Calculated properties

With r2SCAN+SOC, we obtain for ScRhCuAu (space group No. 47) a computed bandgap of 0.00 eV.

With HSE06 hybrid DFT, we obtain for β-TaNO (space group P21/c) (+1.6% biaxial strain in the (010) plane, other dimensions held) a computed bandgap of 3.13 eV. Experiment gives unstrained TaNO (P21/c) a band gap of 2.4 eV.

Calculations on Ta2NbSi (space group Ama2) (+1% biaxial strain in the (010) plane, other dimensions held) with HSE03+SOC yield a computed bandgap of 0.00 eV.

Calculations on MgAg3 (space group No. 139) with DFT (PBEsol) yield a computed bandgap of 0.00 eV.